Computed values

CHGNet 0.3.0 (machine-learned potential) run on Ga3InPAs3 (space group R3m, rhombohedral), +1% strain applied along the [1-100] axis finished: strain energy = 0.223 meV/atom, uniaxial stress (+ tensile, − compressive) = 0.304 GPa
PBEsol run on SnGeSSe (space group R3m, rhombohedral), +4.5% (0001) biaxial strain, out-of-plane dimension fixed (remark: doubtful: it relaxed to a cell whose proportions differ from the given one's by over 8%) finished: strain energy = 33.41 meV/atom, ⟨σ_∥⟩ (tension positive) = 4.887 GPa